crystal	space group	system	functional	computed smallest direct gap [eV]
InAl5N4As2	R3	+2.4% biaxial strain in the (0001) plane	GW (G0W0 from r2SCAN)	2.472